Nb<sub>3</sub>Si<sub>4</sub>C<sub>5</sub>Ge<sub>2</sub> in Cm, monoclinic / PBEsol / mean first-shell distance ⟨R⟩ for the Nb site 2.344 angstrom
Nb<sub>2</sub>As<sub>3</sub> in C2/m, monoclinic / PBEsol / mean first-shell distance ⟨R⟩ for the Nb site 2.822 angstrom
Ag2Nb8O21 in C2/m / r2SCAN (remark: doubtful: the result may have an error that comes from the set-up or the analysis) / mean first-shell distance ⟨R⟩ for the Nb site 2.045 angstrom
NbO<sub>2</sub> in C2/m, monoclinic / PBE / mean first-shell distance ⟨R⟩ for the Nb site 2.057 angstrom